crystal & symmetry & case & theory & magnetization M [μB per atom] \\
\hline
Ru4FeAl5 & P4/mmm & (110) surface, 4.2 Å film & r2SCAN meta-GGA & 0.54 \\
monoclinic In$_{3}$Ti$_{2}$SnO$_{6}$ & No. 12 & - & DFT (PBEsol) & 0.12 \\
TiTcCoSn & F-43m & (110) surface, 4.3 Å film & DFT (PBEsol) & 0.12 \\
monoclinic FeCoPt$_{3}$Ni$_{4}$ & No. 8 & - & DFT (PBEsol) & 0.93 \\
CeGaO3 & Pnma & (001) face, 5.4-Å-thick slab & PBEsol+SOC & 0.16 \\
tetragonal ScFe$_{4}$As$_{2}$ & No. 136 & (100) face, 10.4 Å slab & MGGAC & 1.45 \\
orthorhombic MnBiO$_{4}$ & No. 65 & - & r2SCAN meta-GGA & 0.58 \\
FeTi2Si2 & C2/m & (010) surface, 7.5 Å film & DFT (PBEsol) & 0.16 \\